Relaxed structures from a DFT study of an extra S atom in amorphous WN

They can include metastable forms, forms that only their symmetry keeps from distorting, and reference structures, such as a clean host or a free molecule. Many lattices were held, and may come from another functional. Learned potentials proposed many of the starting structures, and made any amorphous part.

A cell of the glass after its guest was taken out (56 N and 56 W atoms), relaxed in r2SCAN:
112
Lattice="10.777 0.154 -0.0332 0.161 11.4438 -0.1716 -0.0337 -0.1687 10.7485" pbc="T T T"
N 3.749 0.23 0.007
W 5.685 0.538 0.09
W 6.128 4.523 0.207
N 3.039 2.984 0.356
N 0.697 1.167 0.527
W 2.28 11.165 0.468
N 7.907 0.887 0.649
N 5.742 2.506 0.589
W 0.543 5.979 0.564
N 9.773 7.712 0.677
W 4.832 7.149 0.827
W 7.809 10.344 0.963
N 9.292 2.984 1.091
N 2.264 9.242 1.35
W 7.893 7.059 1.361
N 9.922 10.336 1.401
N 0.957 4.226 1.535
W 9.724 0.92 1.558
N 5.845 10.88 1.654
W 4.271 3.481 1.845
N 6.128 5.878 1.801
W 1.776 2.369 1.969
W 7.313 2.425 1.96
N 3.612 5.493 2.042
W 0.36 8.465 1.955
N 9.17 5.557 2.129
N 7.709 8.764 2.312
W 2.812 7.472 2.358
W 5.669 9.01 2.363
N 2.363 0.393 2.462
N 0.864 6.616 2.59
W 10.268 3.835 2.808
N 0.068 1.69 3.103
N 5.42 2.329 3.164
W 7.503 5.203 3.212
W 1.999 4.813 3.268
W 2.323 10.139 3.272
W 6.553 0.394 3.508
W 9.34 10.486 3.473
N 8.23 3.339 3.561
W 4.888 6.051 3.579
N 0.502 9.542 3.719
N 4.38 10.036 3.667
W 10.221 6.099 3.999
N 5.931 7.831 4.231
W 8.062 8.1 4.219
W 9.139 1.537 4.298
N 7.529 10.129 4.306
W 3.989 3.492 4.558
N 5.808 4.566 4.641
W 3.926 8.295 4.604
W 1.423 1.989 4.745
N 8.234 6.051 4.76
W 6.673 2.655 4.872
N 2.096 11.341 4.935
N 1.175 5.655 4.975
W 10.474 8.616 5.212
W 4.055 -0.003 5.3
N 5.82 0.934 5.408
N 3.299 1.898 5.465
N 10.443 1.886 5.862
W 0.105 4.065 5.918
N 4.567 6.535 5.903
W 7.682 11.397 5.875
N 2.479 7.917 5.963
W 10.285 11.204 6.104
W 2.675 5.816 6.207
W 6.269 7.801 6.312
W 2.306 9.867 6.327
W 9.008 6.268 6.579
W 5.252 4.616 6.667
N 6.718 3.15 6.809
N 9.176 4.235 6.789
N 6.751 9.728 6.864
W 8.71 2.318 6.966
N 6.876 6.016 7.016
N 10.358 7.683 7.074
W 8.689 9.095 7.13
W 2.521 2.865 7.171
W 4.998 10.568 7.305
N 1.514 4.502 7.39
N 1.068 10.98 7.437
W 3.909 7.708 7.694
N 7.425 0.996 7.852
N 4.317 3.135 8.041
N 3.484 9.693 7.962
N 4.004 5.633 8.11
W 0.507 9.071 8.061
W 0.683 6.047 8.374
N 1.7 1.693 8.478
W 6.184 2.435 8.529
N 1.915 7.658 8.49
N 5.028 0.712 8.752
W 5.896 6.159 8.787
N 9.732 1.936 8.859
N 8.528 8.369 8.991
W 0.325 0.299 9.31
W 3.404 1.766 9.448
W 8.359 0.259 9.505
N 7.394 3.524 9.661
W 3.758 4.326 9.717
N 10.327 4.884 9.691
W 9.146 6.604 9.731
N 4.814 7.725 9.671
N 6.899 10.379 9.772
N 1.074 9.864 9.922
W 9.215 3.329 10.024
W 6.756 8.359 9.968
N 2.1 5.644 10.092
W 9.908 9.296 10.218
N 7.259 6.101 10.26
W 1.983 7.772 10.497

A cell of the glass with one added S atom (56 N, 1 S and 56 W atoms), relaxed in r2SCAN:
113
Lattice="10.777 0.154 -0.0332 0.161 11.4438 -0.1716 -0.0337 -0.1687 10.7485" pbc="T T T"
W 5.637 0.596 0.012
W 6.181 4.498 0.02
N 3.12 2.998 0.365
W 2.276 11.128 0.403
N 8.064 1.027 0.467
N 0.762 1.19 0.486
W 0.574 5.937 0.534
N 9.895 7.606 0.515
N 5.837 2.526 0.627
W 4.646 6.68 0.86
W 8.013 10.55 0.957
N 9.363 3.052 1.091
N 6.137 7.911 1.339
N 2.332 9.215 1.336
W 8.159 7.15 1.431
N 10.12 10.406 1.384
W 9.829 0.962 1.482
N 0.942 4.149 1.55
N 6.025 11.05 1.64
W 7.49 2.5 1.836
W 4.379 3.577 1.836
W 1.949 2.33 1.936
W 0.396 8.445 1.882
N 5.845 5.241 1.958
N 3.421 5.505 2.072
N 9.304 5.55 2.088
N 8.151 8.964 2.349
N 2.383 0.411 2.397
W 2.757 7.459 2.419
N 0.906 6.575 2.555
W 6.001 9.319 2.717
W 10.233 3.842 2.852
N 0.1 1.733 3.074
W 7.558 5.176 3.078
N 5.521 2.392 3.173
W 2.33 10.18 3.238
W 1.927 4.716 3.278
W 9.36 10.366 3.402
W 6.623 0.544 3.5
N 8.252 3.314 3.588
W 4.768 5.958 3.603
N 4.36 10.095 3.63
N 0.528 9.493 3.704
W 10.2 6.183 3.953
W 8.008 8.022 4.133
N 7.305 10.149 4.201
W 9.097 1.502 4.253
N 5.912 7.764 4.291
W 4.046 3.405 4.474
W 3.901 8.349 4.585
W 1.377 2.054 4.707
N 5.792 4.59 4.679
N 8.22 6.038 4.677
W 6.706 2.759 4.946
N 1.918 -0.039 5.023
N 1.124 5.646 4.952
W 4.059 0.067 5.264
W 10.48 8.655 5.256
N 5.843 1.008 5.382
N 3.23 1.937 5.533
N 4.46 6.531 5.826
N 2.329 7.933 5.817
N 10.375 1.828 5.882
W 0.104 4.088 5.876
W 7.59 11.325 5.871
W 10.148 11.179 6.135
W 2.573 5.801 6.209
W 2.205 9.907 6.213
W 6.231 7.765 6.332
W 8.959 6.264 6.519
W 5.219 4.642 6.685
N 9.168 4.229 6.757
N 6.763 9.681 6.806
N 6.682 3.161 6.865
W 8.721 2.296 6.979
N 6.824 5.943 6.958
N 10.395 7.618 7.011
W 2.409 2.835 7.194
W 4.944 10.514 7.209
N 1.446 4.514 7.42
W 8.621 8.917 7.425
N 1.008 10.978 7.395
W 3.743 7.722 7.528
N 7.392 1.006 7.815
N 3.359 9.718 7.8
N 4.227 3.129 7.974
N 4.048 5.685 8.114
W 0.394 9.107 8.061
W 0.644 6.104 8.392
N 1.658 1.704 8.514
W 6.038 2.383 8.546
N 1.851 7.7 8.452
N 7.272 7.826 8.511
N 4.988 0.629 8.639
W 5.925 6.31 8.804
N 9.689 1.966 8.904
W 0.321 0.304 9.286
W 8.427 0.162 9.362
W 3.423 1.727 9.441
W 8.909 6.89 9.397
N 7.475 3.455 9.492
W 3.79 4.294 9.685
N 10.163 5.117 9.731
S 4.503 8.111 9.828
N 6.914 10.457 9.844
N 1.064 9.861 9.896
W 9.237 3.43 10.024
N 2.142 5.614 10.098
W 9.911 9.252 10.218
W 6.893 8.495 10.299
N 7.279 6.107 10.448
W 2.011 7.747 10.462
N 3.743 -0.01 10.731

A cell of the glass after its guest was taken out (56 N and 56 W atoms), relaxed in r2SCAN:
112
Lattice="10.777 0.154 -0.0332 0.161 11.4438 -0.1716 -0.0337 -0.1687 10.7485" pbc="T T T"
N 3.793 0.193 0.025
W 6.156 4.535 -0.009
W 5.69 0.576 0.08
N 3.107 2.963 0.306
W 4.127 6.806 0.37
N 0.741 1.146 0.544
W 0.599 5.938 0.537
N 9.97 7.626 0.496
W 2.306 11.129 0.485
N 7.994 0.893 0.578
N 5.85 2.539 0.561
N 5.005 8.56 0.574
W 7.836 10.386 1.012
N 9.316 3.005 1.099
W 8.215 7.275 1.291
N 2.292 9.232 1.379
N 0.952 4.129 1.526
N 9.917 10.34 1.506
W 9.786 0.928 1.559
N 5.904 11.004 1.721
W 4.374 3.53 1.794
W 1.964 2.345 1.921
W 7.419 2.451 1.886
N 5.957 5.275 1.858
N 3.485 5.522 1.935
N 9.336 5.597 2.028
W 0.367 8.493 2.066
N 7.602 8.787 2.342
W 5.626 9.092 2.308
N 2.38 0.405 2.479
W 2.782 7.466 2.48
N 0.915 6.606 2.566
W 10.23 3.86 2.831
W 7.636 5.213 3.003
N 0.115 1.75 3.074
N 5.527 2.385 3.14
W 1.983 4.779 3.227
W 2.324 10.158 3.324
W 4.928 5.96 3.361
W 6.627 0.456 3.537
N 8.241 3.348 3.588
W 9.361 10.509 3.553
N 4.432 10.064 3.694
N 0.508 9.569 3.821
W 10.252 6.167 3.95
N 5.91 7.742 4.211
W 8.06 8.106 4.168
W 9.162 1.592 4.306
N 7.524 10.141 4.311
W 4.021 3.485 4.451
N 5.771 4.628 4.628
N 8.256 6.072 4.623
W 3.93 8.285 4.589
W 1.435 2.001 4.727
W 6.693 2.718 4.895
N 1.189 5.666 4.956
N 2.131 11.355 4.986
W 4.061 -0.007 5.33
W 10.471 8.614 5.301
N 5.831 0.972 5.406
N 3.31 1.919 5.45
N 10.458 1.835 5.902
W 0.144 4.076 5.857
N 2.429 7.928 5.942
W 7.675 11.387 5.888
N 4.503 6.641 5.972
W 2.65 5.826 6.231
W 10.251 11.194 6.188
W 6.245 7.804 6.281
W 2.304 9.853 6.381
W 8.995 6.207 6.471
W 5.264 4.633 6.623
N 6.738 3.143 6.824
N 9.219 4.22 6.755
N 6.862 5.962 6.848
N 6.771 9.745 6.824
W 8.748 2.29 6.994
N 10.387 7.544 7.088
W 2.452 2.81 7.151
W 8.622 8.965 7.281
W 4.998 10.503 7.316
N 1.515 4.503 7.41
N 1.074 10.918 7.492
W 3.84 7.656 7.753
N 7.454 1.007 7.881
N 4.275 3.063 7.914
N 3.485 9.66 8.017
N 4.116 5.606 8.1
W 0.349 9.069 8.126
W 0.716 6.094 8.413
N 1.664 1.687 8.469
W 6.101 2.415 8.517
N 1.884 7.716 8.48
N 7.365 7.831 8.48
N 5.053 0.659 8.722
W 6.084 6.228 8.709
N 9.706 1.961 8.959
W 0.322 0.304 9.325
W 9 6.957 9.33
W 3.417 1.68 9.415
W 8.387 0.141 9.462
N 7.505 3.505 9.509
W 3.833 4.219 9.633
N 10.218 5.122 9.743
N 6.867 10.354 9.842
W 9.256 3.429 10.047
N 1.034 9.882 9.977
N 2.294 5.658 10.199
W 6.609 8.389 10.229
W 9.916 9.301 10.306
N 7.257 6.178 10.427
W 1.984 7.822 10.463

A cell of the glass after its guest was taken out (56 N and 56 W atoms), relaxed in r2SCAN:
112
Lattice="10.777 0.154 -0.0332 0.161 11.4438 -0.1716 -0.0337 -0.1687 10.7485" pbc="T T T"
N 3.754 0.25 -0.011
W 5.667 0.593 0.069
W 6.218 4.545 0.187
N 3.1 2.99 0.364
N 8.016 1.037 0.462
N 0.757 1.065 0.537
N 5.782 2.536 0.537
N 4.886 8.869 0.466
W 2.325 11.07 0.483
W 0.581 5.934 0.557
N 9.816 7.566 0.574
W 4.686 6.969 0.876
W 7.9 10.537 0.907
N 9.394 3 1.1
W 8.076 6.82 1.42
N 2.175 9.184 1.41
W 9.756 0.901 1.544
N 1.001 4.168 1.522
N 9.932 10.3 1.45
N 5.937 10.991 1.662
W 7.416 2.438 1.844
W 4.335 3.497 1.827
N 7.401 8.696 1.8
N 6.128 5.871 1.864
W 1.844 2.314 2.003
W 0.281 8.417 1.992
N 3.575 5.474 2.062
N 9.338 5.437 2.161
N 2.404 0.33 2.436
W 2.739 7.447 2.443
W 5.474 9.083 2.361
N 0.881 6.554 2.557
W 10.354 3.768 2.837
N 0.122 1.609 3.13
N 5.472 2.341 3.131
W 7.517 5.135 3.159
W 1.999 4.756 3.266
W 2.329 10.123 3.323
W 6.597 0.442 3.473
W 9.357 10.482 3.49
N 8.264 3.276 3.551
W 4.817 6.078 3.614
N 0.507 9.529 3.741
N 4.433 10.16 3.71
W 8.025 8.074 3.923
W 10.209 6.142 3.956
N 5.961 7.815 4.188
N 7.515 10.067 4.162
W 9.168 1.556 4.332
W 4.043 3.434 4.493
N 5.821 4.58 4.611
N 8.234 6.109 4.66
W 3.97 8.386 4.666
W 1.435 2.022 4.775
W 6.702 2.694 4.884
N 1.16 5.653 4.946
N 2.124 11.348 4.954
W 4.056 0.042 5.349
W 10.47 8.654 5.254
N 5.857 0.96 5.371
N 3.308 1.935 5.54
N 4.538 6.514 5.801
W 7.645 11.308 5.796
N 10.46 1.757 5.902
W 0.142 4.086 5.877
N 2.388 7.921 5.89
W 2.628 5.818 6.192
W 6.287 7.801 6.238
W 10.216 11.124 6.213
W 2.309 9.869 6.366
W 9.005 6.267 6.495
W 5.277 4.627 6.649
N 9.212 4.237 6.74
N 6.75 3.158 6.802
N 6.79 9.71 6.794
W 8.722 2.285 6.944
N 6.847 5.994 6.893
N 10.4 7.617 7.025
W 2.468 2.861 7.216
W 5.029 10.556 7.313
N 1.507 4.535 7.408
W 8.642 8.956 7.407
W 3.872 7.699 7.534
N 1.071 10.937 7.479
N 7.411 0.981 7.785
N 4.309 3.186 8.029
N 3.533 9.658 7.982
N 4.149 5.718 8.124
W 0.438 9.028 8.111
N 1.698 1.696 8.531
W 6.171 2.454 8.498
W 0.738 6.102 8.467
N 1.978 7.671 8.527
N 7.36 7.876 8.584
N 5.037 0.725 8.73
W 6.042 6.305 8.761
N 9.712 1.957 8.911
W 0.306 0.269 9.321
W 8.401 0.154 9.371
W 8.998 6.924 9.355
W 3.437 1.795 9.453
N 7.453 3.525 9.582
W 3.823 4.367 9.717
N 10.164 5.092 9.752
N 6.874 10.401 9.813
W 9.243 3.398 10.046
N 1.051 9.838 9.956
N 2.133 5.564 10.07
N 7.316 6.143 10.327
W 9.912 9.25 10.251
W 6.664 8.361 10.395
W 2.019 7.729 10.529

A cell of the glass with one added S atom (56 N, 1 S and 56 W atoms), relaxed in r2SCAN:
113
Lattice="10.777 0.154 -0.0332 0.161 11.4438 -0.1716 -0.0337 -0.1687 10.7485" pbc="T T T"
W 1.872 7.899 -0.096
W 6.305 4.483 0.012
N 3.749 0.398 0.094
W 5.67 0.639 0.102
N 3.152 3.063 0.349
S 4.273 9.317 0.417
N 8.046 0.885 0.63
N 0.816 1.097 0.606
N 5.856 2.558 0.618
W 0.412 5.912 0.647
N 9.578 7.634 0.59
W 4.657 6.979 0.688
W 7.531 7.514 0.669
W 2.395 11.008 0.655
W 7.753 10.353 0.957
N 9.391 2.961 1.168
N 9.809 10.311 1.539
W 9.856 0.926 1.605
N 0.995 4.073 1.64
N 6.315 6.033 1.63
N 1.922 9.117 1.672
N 5.923 11.077 1.753
W 2.046 2.313 1.901
W 7.462 2.515 1.882
W 4.435 3.549 1.859
N 3.719 5.546 1.992
N 9.503 5.563 2.025
W 10.869 8.478 2.049
N 7.503 8.705 2.281
W 5.554 9.158 2.378
W 2.832 7.421 2.516
N 2.455 0.5 2.644
N 0.956 6.59 2.632
W 7.764 5.223 2.824
W 10.233 3.816 2.94
N 0.157 1.677 3.129
N 5.514 2.354 3.186
W 2.059 4.84 3.216
W 2.378 10.244 3.418
W 6.637 0.46 3.532
W 5.084 6.06 3.499
N 8.177 3.429 3.619
W 9.453 10.509 3.592
N 0.538 9.395 3.812
N 4.474 10.106 3.786
W 10.275 6.121 3.964
W 8.132 8.194 4.194
W 9.132 1.638 4.302
N 6.018 7.805 4.261
N 7.598 10.2 4.287
N 8.25 6.117 4.489
W 4.011 3.515 4.559
N 5.78 4.584 4.645
W 3.965 8.292 4.638
W 1.422 2.007 4.727
W 6.659 2.682 4.925
N 1.192 5.605 4.963
N 1.898 11.356 5.07
W 10.509 8.585 5.345
W 3.891 0.013 5.379
N 5.828 0.863 5.389
N 3.298 1.946 5.504
N 10.416 1.925 5.942
W 0.085 4.017 5.87
N 4.552 6.591 5.86
N 2.371 7.865 5.932
W 7.769 11.445 5.935
W 2.701 5.746 6.141
W 10.408 11.292 6.162
W 6.254 7.823 6.329
W 8.989 6.181 6.378
W 2.242 9.812 6.391
W 5.317 4.614 6.638
N 6.71 3.11 6.84
N 9.156 4.226 6.783
N 6.888 5.933 6.825
N 6.712 9.801 6.762
W 8.767 2.323 7.123
W 8.636 9.103 7.077
W 2.416 2.847 7.162
N 10.226 7.498 7.24
W 4.946 10.526 7.292
N 1.472 4.536 7.396
W 3.845 7.637 7.615
N 1.074 10.83 7.629
N 7.441 0.994 7.919
N 4.229 3.14 8.004
N 4.132 5.583 8.022
N 3.468 9.624 7.994
W 0.353 8.977 8.216
N 7.482 7.918 8.349
N 1.673 1.729 8.544
W 6.031 2.363 8.549
W 0.823 6.026 8.585
N 1.906 7.698 8.647
N 4.973 0.644 8.723
W 6.188 6.2 8.746
N 9.73 1.98 9.024
W 9.127 6.935 9.231
W 0.343 0.315 9.413
N 7.495 3.279 9.414
N 4.72 7.41 9.446
W 8.446 0.222 9.504
W 3.418 1.787 9.468
W 3.834 4.345 9.692
N 10.202 5.093 9.709
W 6.239 8.651 9.781
N 6.929 10.534 9.796
W 9.195 3.456 10.135
N 7.639 5.767 10.111
N 1.037 9.888 10.115
N 2.153 5.592 10.178
W 9.925 9.286 10.359

A cell of the glass after its guest was taken out (56 N and 56 W atoms), relaxed in r2SCAN:
112
Lattice="10.777 0.154 -0.0332 0.161 11.4438 -0.1716 -0.0337 -0.1687 10.7485" pbc="T T T"
N 3.7 0.179 0.064
W 5.63 0.552 0.14
W 6.239 4.429 0.06
N 3.093 3.013 0.338
N 7.966 0.909 0.609
N 0.738 1.126 0.565
N 5.757 2.492 0.635
W 0.471 5.958 0.635
W 7.584 7.429 0.646
N 9.644 7.68 0.59
W 2.284 11.11 0.669
W 4.737 6.987 0.766
W 7.773 10.345 0.959
N 9.31 3.003 1.124
N 2.134 9.196 1.523
N 9.855 10.329 1.503
W 9.759 0.944 1.564
N 0.983 4.127 1.58
N 6.38 5.941 1.61
N 5.806 10.851 1.663
W 1.942 2.343 1.895
W 7.364 2.458 1.925
W 4.384 3.497 1.875
N 3.729 5.51 1.981
N 9.533 5.612 2.04
W 0.233 8.373 2.001
N 7.567 8.624 2.252
W 5.602 8.986 2.405
W 2.916 7.487 2.495
N 1.025 6.633 2.644
N 2.469 0.544 2.674
W 10.24 3.844 2.901
W 7.8 5.221 2.894
N 0.134 1.7 3.064
N 5.473 2.337 3.203
W 2.073 4.841 3.201
W 5.135 6.004 3.422
W 2.411 10.245 3.388
W 6.536 0.387 3.483
W 9.437 10.455 3.54
N 8.194 3.408 3.62
N 0.561 9.396 3.782
N 4.481 10.052 3.756
W 10.325 6.133 3.971
W 9.106 1.551 4.181
W 8.12 8.14 4.204
N 6.016 7.762 4.295
N 7.589 10.141 4.271
N 8.286 6.09 4.549
W 4.036 3.586 4.618
W 1.435 1.98 4.683
N 5.817 4.615 4.699
W 4.002 8.248 4.666
W 6.672 2.642 4.911
N 1.255 5.613 4.963
N 1.896 11.36 5.036
W 3.896 0.011 5.344
W 10.495 8.592 5.331
N 5.831 0.839 5.378
N 3.319 1.96 5.464
N 10.37 1.966 5.802
W 7.769 11.408 5.848
W 0.147 4.029 5.867
N 4.552 6.681 6.047
N 2.398 7.886 5.962
W 10.399 11.328 6.128
W 2.728 5.778 6.198
W 9.025 6.164 6.43
W 6.277 7.81 6.436
W 2.245 9.832 6.37
W 5.351 4.657 6.694
N 6.74 3.117 6.823
N 9.218 4.193 6.789
N 6.746 9.797 6.768
N 6.931 5.914 6.953
W 2.459 2.859 7.14
W 8.855 2.279 7.176
N 10.277 7.537 7.218
W 8.675 9.113 7.155
W 4.955 10.517 7.269
N 1.503 4.529 7.418
N 1.046 10.884 7.575
W 3.823 7.716 7.75
N 7.431 0.958 7.834
N 4.237 3.141 8.039
N 3.429 9.705 7.993
N 4.17 5.632 8.154
W 0.377 9.043 8.203
N 7.439 7.894 8.387
N 1.643 1.74 8.5
W 6.031 2.302 8.476
W 0.829 6.035 8.535
N 1.883 7.72 8.627
N 4.962 0.602 8.756
W 6.078 6.259 8.874
N 9.599 2.124 9.097
W 9.161 6.961 9.22
W 0.268 0.401 9.337
W 3.384 1.724 9.444
W 8.396 0.257 9.459
N 7.336 3.173 9.498
W 3.801 4.287 9.735
N 10.282 5.148 9.715
N 4.523 7.685 9.718
W 6.264 8.66 9.798
N 6.923 10.51 9.784
N 1.013 9.996 10.044
N 7.729 5.608 10.065
W 9.01 3.705 10.202
N 2.176 5.589 10.157
W 9.923 9.325 10.326
W 1.977 7.688 10.612

A cell of the glass with one added S atom (56 N, 1 S and 56 W atoms), relaxed in r2SCAN:
113
Lattice="10.855 -0.295 0.011 -0.2928 10.752 -0.0325 0.0084 -0.0346 11.2535" pbc="T T T"
N 4.65 10.553 -0.027
W 1.872 2.978 0.1
N 6.914 9.091 0.101
N 1.376 10.398 0.389
W 4.722 3.581 0.666
N 6.17 2.057 0.829
W 5.526 7.831 0.849
W 10.543 9.168 0.86
N 0.735 7.402 1.073
N 0.31 1.998 1.159
N 3.391 2.066 1.31
N 8.705 2.907 1.321
W 1.141 5.335 1.29
N 8.481 5.815 1.33
W 6.564 0.036 1.394
W 6.471 5.592 1.447
N 3.622 7.431 1.477
N 8.88 8.431 1.692
W 9.26 0.976 1.8
W 9.935 6.782 2.275
N 5.734 8.987 2.428
N 5.34 4.143 2.528
W 9.576 4.195 2.529
W 1.991 7.919 2.535
W 3.692 5.633 2.604
W 7.11 2.597 2.692
N 2.189 4.411 2.828
N 0.251 9.146 2.842
W 0.954 2.826 2.86
W 3.574 0.892 3.039
W 7.677 8.799 3.06
N 3.126 9.607 3.1
N 6.003 0.983 3.157
N 1.607 0.985 3.327
W 10.679 -0.201 3.722
S 6.92 6.676 3.69
N 8.106 4.09 3.846
W 5.081 10.019 3.902
W 1.014 5.769 3.952
N 10.724 3.659 4.11
W 7.922 0.523 4.294
N 3.745 2.367 4.378
N 4.492 5.67 4.451
N 1.621 7.726 4.549
W 5.089 3.785 4.567
W 10.375 7.816 4.6
N 8.746 9.302 4.581
W 2.754 9.342 5.034
W 8.655 5.753 5.139
W 2.239 1.109 5.415
W 7.633 2.877 5.495
W 3.237 6.644 5.457
N 0.296 0.778 5.636
W 10.291 2.267 5.579
N 2.022 5.081 5.558
N 6.184 10.303 5.611
N 10.612 6.087 5.65
N 8.658 1.101 6.147
W 2.877 3.349 6.098
N 6.26 4.402 6.059
W 9.661 9.82 6.243
N 9.149 4.117 6.329
N 3.514 -0.05 6.534
N 6.039 1.967 6.474
N 7.677 6.661 6.542
W 4.785 9.364 6.54
W 0.426 4.63 6.695
N 3.957 5.744 7.138
N 2.528 7.981 7.058
N 0.312 9.245 7.065
W 5.901 6.054 7.254
W 7.129 0.44 7.441
W 4.455 1.597 7.572
N -0.038 2.688 7.581
N 8.325 9.665 7.651
W 0.657 7.367 7.838
W 6.606 3.435 7.925
N 2.048 3.933 7.875
N 5.515 8.123 7.873
N 9.554 7.322 8.019
W 2.042 9.856 8.016
W 8.695 5.416 8.052
W 7.63 7.771 8.311
N 10.707 5.068 8.502
W 1.763 1.99 8.58
W 3.94 4.217 8.567
W 3.659 7.087 8.639
N 0.743 0.189 8.945
N 8.344 3.608 8.972
W 10.025 9.089 8.991
N 3.413 0.582 9.068
N 5.136 2.735 9.129
N 6.592 10.457 9.238
W 4.664 9.518 9.284
W 10.235 3.067 9.399
W 1.6 5.144 9.56
N 2.794 8.792 9.666
N 8.17 6.24 9.752
N 9.343 1.416 9.876
W 6.166 5.942 9.862
W 5.953 1.244 10.124
N 4.896 7.533 10.216
W 1.349 7.646 10.309
N 3.309 4.145 10.513
N 10.229 7.862 10.541
W 8.434 -0.21 10.687
W 0.187 0.956 10.741
W 7.86 2.772 10.786
W 3.101 0.639 11.045
N 0.312 4.332 10.95
N 6.497 4.278 11.004
W 3.687 6.057 11.158
W 8.266 7.572 11.199

A cell of the glass after its guest was taken out (56 N and 56 W atoms), relaxed in r2SCAN:
112
Lattice="10.855 -0.295 0.011 -0.2928 10.752 -0.0325 0.0084 -0.0346 11.2535" pbc="T T T"
W 1.919 2.965 0.081
W 8.333 7.777 0.194
N 6.916 9.171 0.37
N 1.194 10.352 0.375
W 4.69 3.582 0.714
N 6.144 2.093 0.881
W 5.429 8.029 0.931
N 0.305 2.048 1.132
N 0.681 7.341 1.083
W 10.263 9.275 1.122
N 3.41 2.014 1.219
N 8.62 3.077 1.333
W 1.027 5.352 1.306
N 3.474 7.482 1.347
W 6.423 0.08 1.414
W 6.42 5.735 1.377
N 8.346 5.887 1.57
W 9.276 1.119 1.896
N 8.586 8.417 2.14
N 5.28 4.383 2.435
W 9.886 6.9 2.45
W 1.907 7.949 2.52
W 9.47 4.272 2.611
W 3.587 5.707 2.578
W 7.126 2.539 2.786
W 0.892 2.871 2.838
N 6.042 7.666 2.775
N 2.125 4.467 2.865
W 3.863 0.782 2.959
N 0.168 9.07 2.977
N 3.124 9.579 2.986
N 1.829 1.077 3.211
N 5.989 0.805 3.281
W 5.198 9.453 3.459
W 0.057 0.243 3.784
N 7.908 4.141 3.899
W 7.604 8.193 3.917
W 0.96 5.835 4.032
N 10.668 3.676 4.134
W 7.908 0.447 4.205
N 3.999 2.422 4.421
W 5.242 3.848 4.421
N 4.54 5.779 4.38
N 9.016 9.591 4.382
N 1.649 7.79 4.573
W 10.424 8.026 4.966
W 2.912 9.367 5
W 8.831 5.807 5.113
N 6.496 9.556 5.079
W 2.364 1.218 5.211
N 7.09 6.793 5.349
W 3.223 6.611 5.408
W 10.297 2.257 5.583
W 7.62 2.845 5.551
N 1.996 5.053 5.594
N 0.587 0.843 5.797
N -0.163 6.445 5.848
W 3.049 3.429 6.039
N 6.239 4.308 6.112
N 8.614 1.123 6.213
W 9.587 10.244 6.206
N 9.173 4.124 6.29
W 5.06 9.609 6.444
N 3.533 -0.012 6.47
N 6.112 1.886 6.604
W 0.427 4.617 6.771
W 8.031 7.874 6.794
N 0.23 9.248 6.904
W 6.079 6.055 7.026
N 4.075 5.72 7.078
N 2.475 7.895 7.064
N -0.026 2.685 7.602
W 7.174 0.469 7.678
W 4.518 1.452 7.659
N 5.314 8.171 7.667
N 8.346 9.694 7.702
W 0.594 7.344 7.831
N 2.091 3.891 7.858
W 6.592 3.442 8.015
N 9.444 7.316 7.977
W 2.004 9.761 7.964
W 8.486 5.54 8.298
N 10.637 5.09 8.548
W 1.76 1.965 8.592
W 3.973 4.219 8.553
W 3.701 7.049 8.575
N 0.67 0.156 8.895
W 9.968 9.111 8.931
N 3.326 0.468 9.092
N 8.334 3.636 9.058
N 5.072 2.696 9.197
W 4.618 9.527 9.243
W 10.248 3.099 9.392
N 6.593 10.328 9.39
W 1.597 5.157 9.52
N 2.76 8.729 9.603
N 9.319 1.444 9.896
W 6.262 5.935 9.89
N 8.143 6.348 10.016
W 5.967 1.211 10.141
N 4.94 7.519 10.166
W 1.284 7.67 10.318
N 3.318 4.165 10.504
N 10.226 8.082 10.591
W 0.166 0.983 10.747
W 8.441 -0.18 10.807
W 7.867 2.705 10.823
N 0.344 4.328 10.951
N 6.413 4.294 11.039
W 2.988 0.532 11.07
W 3.706 6.074 11.122
N 4.608 10.536 11.204
